amorphous InGaZnO4 of low density (5.24 g/cm³), O atom (bonded to 2 In and 2 Ga at 1.84 to 2.44 Å), defect-free, quenched sample 8
functional: r²SCAN
remark: such values missed their lab check; a learned potential made the glass
¹⁷O C_Q: 3.68 MHz
EFG asymmetry parameter η: 0.33

amorphous In-Ga-Zn oxide (In:Ga:Zn = 2:2:1), O atom (bonded to 1 In, 1 Ga and 1 Zn; 2.76 Å from the defect) at interstitial H (charge +1; as a hydroxyl; nearest metals Zn at 2.4 Å, Zn at 2.4 Å, In at 2.7 Å, In at 3.4 Å and Ga at 3.5 Å)
functional: r²SCAN
remark: such values missed their lab check; a learned potential made the glass
¹⁷O C_Q: 4.88 MHz
EFG asymmetry parameter η: 0.12

a-InGaZnO (In:Ga:Zn = 5:1:3), O atom (bonded to 3 In and 1 Zn; 2.61 Å from the defect) at an O vacancy (charge +2; the missing O was bonded to 2 In, 1 Ga and 1 Zn; nearest metals In at 2.3 Å, In at 2.3 Å, Zn at 2.5 Å, Ga at 2.9 Å and In at 3.3 Å)
functional: HSE06 on r2SCAN geometries
remark: such values missed their lab check; a learned potential made the glass; the structure isn't a minimum in HSE06; includes a lasting rearrangement of the glass
¹⁷O C_Q: -3.24 MHz

a-InGaZnO (In:Ga:Zn = 4:1:1), O atom (bonded to 1 In, 1 Ga and 1 Zn; 3.79 Å from the defect) at interstitial H (charge -1; as a hydroxyl; nearest metals In at 2.4 Å, Zn at 2.5 Å, In at 2.5 Å, In at 2.8 Å and In at 2.9 Å)
functional: r²SCAN
remark: such values missed their lab check; a learned potential made the glass; metals trap two of the electrons, and in HSE06 such forms are almost never as stable as charge +1; includes a lasting rearrangement of the glass
¹⁷O C_Q: 4.33 MHz
EFG asymmetry parameter η: 0.49

amorphous indium-zinc oxide (1:3 In:Zn), O atom (bonded to 1 In and 3 Zn at 1.89 to 2.14 Å), pristine, quenched model 1
functional: r2SCAN with semicore states
remark: such values missed their lab check; a learned potential made the glass
¹⁷O C_Q: 1.90 MHz

amorphous In-Ga-Zn oxide (In:Ga:Zn = 1:1:2), O atom (bonded to 1 Ga and 2 Zn; to 1 Ga and 3 Zn without the defect; 2.92 Å from the defect) at an O vacancy (charge 0; the missing O was bonded to 1 In and 2 Zn; nearest metals In at 1.8 Å, Zn at 1.8 Å, Zn at 2.2 Å, Zn at 2.8 Å and In at 3.4 Å)
functional: HSE06 on r2SCAN geometries
remark: such values missed their lab check; a learned potential made the glass
¹⁷O C_Q: 3.23 MHz

amorphous In-Ga-Zn oxide (In:Ga:Zn = 1:3:2), O atom (bonded to 2 Ga and 1 Zn at 1.87 to 2.01 Å), defect-free, quenched sample 2
functional: r²SCAN
remark: such values missed their lab check; a learned potential made the glass
¹⁷O C_Q: 5.60 MHz
EFG asymmetry parameter η: 0.69

amorphous indium-gallium oxide (2:1 In:Ga), O atom (bonded to 3 In and 1 Ga; 2.66 Å from the defect) at an O vacancy (charge +2; the missing O was bonded to 1 In and 2 Ga; nearest metals Ga at 2.1 Å, In at 2.4 Å, Ga at 2.6 Å, In at 3.3 Å and In at 3.3 Å)
functional: r²SCAN
remark: such values missed their lab check; a learned potential made the glass
¹⁷O C_Q: -2.78 MHz
EFG asymmetry parameter η: 0.81

amorphous indium-zinc oxide (1:1 In:Zn), O atom (bonded to 1 In and 3 Zn; 3.65 Å from the defect) at interstitial H (charge +1; as a hydroxyl; nearest metals Zn at 2.3 Å, Zn at 2.5 Å, In at 2.7 Å, Zn at 2.7 Å and In at 2.9 Å)
functional: r²SCAN
remark: such values missed their lab check; a learned potential made the glass; includes a lasting rearrangement of the glass
¹⁷O C_Q: -1.45 MHz
EFG asymmetry parameter η: 0.31